{"formula": "Pb4O2SBr2", "sg": "C2/m", "case": "(010) slab, slab thickness = 4.1 Å", "xc": "HSE06 hybrid DFT", "ionization potential [eV]": 5.63}
{"formula": "Al2C", "sg": "P6_3/mmc", "case": "Pb_{Al}, 1 out of 36", "xc": "r2SCAN meta-GGA", "substitution energy [eV]": 3.09}
{"formula": "2H-copper aluminum oxide", "case": "Ga_{Cu}, 1 out of 8", "xc": "HSE06 hybrid DFT", "calculated gap between filled and empty levels [eV]": 0.658}
{"formula": "IrScY", "sg": "P-62m", "case": "(10-10) slab, slab thickness = 18.3 Å", "xc": "r2SCAN meta-GGA", "mean distance to the nearest neighbour [Å]": 2.746, "distance between the film's outermost nuclei [Å]": 17.23, "shortest distance between two atoms [Å]": 2.482}
{"formula": "alpha-quartz silica", "case": "Pd_{Si}, 1 out of 18", "xc": "vdW-DF-cx", "remark": "doubtful: it includes the strain energy of another functional's geometry", "substitution energy [eV]": 11.21}
{"formula": "ZrNi5B2", "sg": "Immm", "case": "(100) surface, 8.4 Å film", "xc": "HISS", "density of states within about 0.2 eV of the Fermi level [states/eV per atom]": 0.258}
{"formula": "AgCaSr", "sg": "I4mm", "case": "(110) slab, slab thickness = 10.7 Å", "xc": "LDA+SOC", "density of states within about 0.2 eV of the Fermi level [states/eV per atom]": 0.903}
{"formula": "RaAs2O6", "sg": "P-31m", "case": "(10-11) slab, slab thickness = 10.4 Å", "xc": "HSE06 hybrid DFT", "ionization potential [eV]": 7.70}
{"formula": "H2MnOCl2", "sg": "Pnma", "case": "(100) slab, slab thickness = 4.4 Å", "xc": "N12", "remark": "doubtful: it includes the strain energy of another functional's geometry", "surface energy [J/m²]": 0.13}
{"formula": "YLa4Mg3", "sg": "P4/mmm", "case": "Lu_{Y}, 1 out of 4", "xc": "r2SCAN meta-GGA", "lattice constant a [Å]": 3.960, "lattice constant c [Å]": 16.57, "mean distance from the doped site to its 14 nearest neighbours [Å]": 3.815, "change in volume per atom [%]": -0.452}
{"formula": "Pt3Ba", "sg": "R-3m", "case": "(11-20) slab, slab thickness = 6.8 Å", "xc": "r²SCAN+SOC", "remark": "doubtful: it includes the strain energy of another functional's geometry", "surface energy [J/m²]": 1.38}
{"formula": "HgCd2MgS4", "sg": "Pm", "case": "Mg_{Cd}^{0} (site 1 of 2), 32 atoms per supercell", "xc": "HSE06 hybrid DFT", "calculated widest gap near the Fermi level [eV]": 2.181, "calculated gap between filled and empty levels [eV]": 2.181}
{"formula": "V3C", "sg": "Cmcm", "xc": "DFT (PBEsol)", "bulk modulus [GPa]": 264}
{"formula": "Co2ZrP2", "sg": "I4/mmm", "case": "(100) slab, slab thickness = 3.7 Å", "xc": "DFT (PBEsol)", "net magnetic moment [μB per atom]": 0.00}
{"formula": "A15 IrCr3", "case": "Mg_{Ir}, doped with 25% magnesium", "xc": "r2SCAN meta-GGA", "remark": "doubtful", "mean distance from the doped site to its 12 nearest neighbours [Å]": 2.637}
{"formula": "NaKRbSb", "sg": "F-43m", "case": "Va_{K}^{0}, 32 atoms per supercell", "xc": "PBEsol+D4", "remark": "doubtful: the moment doesn't fit the electron count, so bands are partly filled on this k-mesh", "calculated widest gap near the Fermi level [eV]": 0.835, "calculated gap between filled and empty levels [eV]": 0.000}
{"formula": "Ga3AgPt2Pd2La2", "sg": "I2_12_12_1", "xc": "DFT-LDA", "remark": "doubtful: it includes the strain energy of another functional's geometry", "energy of mixing from La2Pd4AgGa3 and La2Pt4AgGa3 in the P-4m2 structure [meV/atom]": -4.615}
{"formula": "DyCo2Si2", "sg": "I4/mmm", "xc": "DFT (PBEsol)", "density of states within about 0.4 eV of the Fermi level [states/eV per atom]": 1.429, "spin polarisation near the Fermi level [%]": -56.34, "largest spin moment on one atom [μB]": 4.784}
{"formula": "Pt2Hf2Se3Te5", "sg": "Cm", "case": "Sb_{Te} (site 4 of 5), doped with 20% antimony", "xc": "DFT-LDA", "density of states within about 0.4 eV of the Fermi level [states/eV per atom]": 0.294}
{"formula": "PdCuSn2", "sg": "P-3m1", "case": "neutral Sn-on-Cu antisite, 36-atom cell, from the pure elements", "xc": "DFT (PBEsol)", "formation energy [eV]": 1.04}
{"formula": "SrRhGe2Si", "sg": "I4mm", "xc": "vdW-DF3-opt2", "density of states within about 0.4 eV of the Fermi level [states/eV per atom]": 0.370}
{"formula": "AlIn2Sc5", "sg": "I4/mmm", "case": "Va_{In}^{0}, 32 atoms per supercell", "xc": "DFT (PBEsol)", "density of states within about 0.4 eV of the Fermi level [states/eV per atom]": 1.254}
{"formula": "NaCl-type americium phosphide", "case": "(001) slab, slab thickness = 16.8 Å", "xc": "DFT (PBEsol)", "work function [eV]": 3.72}
{"formula": "Ag5IrSc6", "sg": "Cmmm", "case": "(010) slab, slab thickness = 14.3 Å", "xc": "HSE06 hybrid DFT", "calculated band gap [eV]": 0.00}